DFT results

GGA-PBEsol run on Ag₂SrZn₂Zr (P3̄m1) finished: phonon-limited resistivity at 300 K = 31.8 μΩ cm
rVV10 run on MoNbSeTe₃ (P3m1), +3% biaxial strain in the (0001) plane, other dimensions held (remark: without LO-TO splitting) finished: top optical phonon = 252 cm-1
HSE run on Ac₂Cs₂S₃Se (Pm), +1.6% uniaxial strain along [100] finished: calculated smallest direct gap = 3.424 eV
GGA-PBEsol run on KScTe₂ (P6₃/mmc) (remark: doubtful) finished: mean electronic relative permittivity = 8.682, long-wavelength refractive index (mean over directions) = 2.946
HSE03 run on PbRhY (P4/nmm) finished: calculated band gap = 0.00 eV
r2SCAN+D3(BJ)-ATM run on K₃Rb₃SSe₃Te₂ (R3) finished: hole mass (harmonic mean over directions) = 1.787 m_e, highest zone-centre vibration of the computed cell = 349.8 cm⁻¹, energy of mixing from RbKTeSe and RbKSSe in the P3m1 structure = 7.346 meV/atom
LDA run on AgAlGa₄Te₈ (P4̄2m) finished: calculated smallest direct gap = 0.256 eV
GGA-PBEsol run on Cu₂NaPS₃Se (Cm) finished: static permittivity = 10.3
LDA run on GaZnZr₄ (I422) (remark: doubtful: it includes the strain energy of another functional's geometry) finished: energy of formation = -0.33 eV/atom
HSE run on IrPd3Zn4 (P4/mmm) finished: density of states within about 0.2 eV of the Fermi level = 0.202 states/eV per atom
r2SCAN+SOC run on NSc₂Si₂Y₂ (I4/mmm), on the lattice of Y2Sc2Ge2N finished: calculated band gap = 0.00 eV
r²SCAN run on Se₄Sn₃Sr (Pm3̄m) (remark: doubtful) finished: energy of mixing from SnSe and SrSe in the Fm-3m structure = 14.98 meV/atom
r²SCAN run on CsF₂ (I4/mmm) (remark: without LO-TO splitting) finished: top optical phonon = 320 cm-1
GGA-PBEsol run on Zn2Sb2O7 (C2/m) finished: transverse speed of sound in a polycrystal = 2.248 km/s, elastic Debye temperature = 309.5 K
PET-OMat-S (machine-learned potential) run on CN₃NbW₃ (Pmm2) finished: bulk modulus = 358 GPa
HSE run on Mg₃NiO₄ (Pm3̄m), -1.5% uniaxial strain along [110] finished: net moment = 0.00 μB/atom
GGA-PBEsol run on NaO2Cl (C2/c), +1% uniaxial strain along [001] finished: calculated smallest direct gap = 2.380 eV
BLYP run on Ti10PbSi (C2/m) (remark: doubtful: it includes the strain energy of another functional's geometry) finished: energy of formation = -0.06 eV/atom
GGA-PBEsol run on N₄TiZr₃ (Pmmm) finished: electron-phonon coupling constant λ = 0.776, electrons' mean free path at 300 K = 4.364 nm
HLE17 run on GaNiPdSc (F4̄3m) finished: density of states within about 0.2 eV of the Fermi level = 0.601 states/eV per atom, mean Fermi velocity = 5.132 10⁵ m/s
r²SCAN run on TaV5Rh2 (P-4m2) finished: density of states within about 0.2 eV of the Fermi level = 0.705 states/eV per atom
GGA-PBEsol run on Co₂CuNb (Fm3̄m) finished: bulk modulus = 233 GPa
r2SCAN+SOC run on CsPSSe₂ (Immm) finished: volume = 34.1 Å³/atom
PET-MAD-S 1.6 (machine-learned potential) run on Br₃CsRb₂ (P3̄m1) (remark: without LO-TO splitting) finished: top optical phonon = 107 cm-1
r²SCAN run on AgHg2BSe3S (Pmn21) finished: volume = 23.3 Å³/atom
PET-MAD-S 1.6 (machine-learned potential) run on AsGe₂Ti₃Zr₃ (P6̄2m), +2% biaxial strain in the (0001) plane (remark: without LO-TO splitting) finished: top optical phonon = 277 cm-1
LDA run on B₂LaRu₂ (Fddd) finished: energy of formation = -0.49 eV/atom
GGA-PBEsol run on BrClN₂Th₂ (P4mm) finished: static permittivity = 22.1
LDA run on BCdCl₂O₃RbZn (R3) finished: energy of mixing from RbZn2BO3Cl2 and RbCd2BO3Cl2 in the R32 structure = -1.753 meV/atom
HSE run on CdHg₃S₅Sn (R3m) finished: volume = 27.3 Å³/atom
HSE run on B₂GeMgN₄ (I4̄2m), +1.2% uniaxial strain along [100] finished: calculated smallest direct gap = 4.416 eV
r²SCAN run on AuCu₂Li (P4/mmm) finished: density of states within about 0.2 eV of the Fermi level = 0.282 states/eV per atom, mean Fermi velocity = 8.328 10⁵ m/s, Drude plasma energy (mean over directions) = 7.416 eV, Drude plasma energy (in the basal plane) = 7.300 eV, Drude plasma energy (along c) = 7.643 eV, resistivity times mean free path, ρλ (mean over directions) = 9.371 10⁻¹⁶ Ω m²